* (100)-oriented ZrAu surface (P4/nmm, #129), 12.3 Å thick layer: HSE06 calculated E_gap 0.00 eV
* (100)-oriented HfO2 surface (P42/nmc, #137), 8.9 Å thick layer: WC (remark: doubtful: the cell's symmetry or starting geometry may have kept it from a lower structure) calculated E_gap 3.27 eV [observed: HfO2 (phase not stated): band gap 6.0 eV (gate oxide)]
* (101)-oriented Pd4AuCu surface (P4/mmm, #123), 10.7 Å thick layer: HSE06 calculated E_gap 0.00 eV
* Y3Ru2Au (P4/mmm), (110) surface, 7.2 Å film: HISS calculated E_gap 0.00 eV
* (11-20)-oriented Ba2AuO2Br surface (R-3m, #166), 8.6 Å thick layer: HSE06 calculated E_gap 3.25 eV
* Au2CuPbTe4 (Fmm2, #42): HSE06 calculated E_gap 0.00 eV
* (11-20)-oriented Cu6Al surface (R-3m, #166), 3.9 Å thick layer: r2SCAN+D3(BJ)-ATM calculated E_gap 0.00 eV
* MnPdTe2 (R3m, #160), 2D slab, N = 3 layers: HSE06 calculated E_gap 0.00 eV